bare Ru(0001), reaction Hf(NMe2)4 → C8H23HfN4* + H* (by C-H scission; Hf(NMe2)4 = tetrakis(dimethylamido)hafnium) at a full inhibitor layer of pentanenitrile (bound by BuCN → C5H8N* + ½ H2; 2.5 per nm²), less one molecule per cell,, 1.57 nm² cell / r2SCAN+rVV10 (remark: an unconfirmed saddle) / Bader charge of the reacting Ru atom at the transition state 0.09 e / Bader charge of the reacting C atom at the transition state 0.21 e / Bader charge of the reacting H atom at the transition state -0.06 e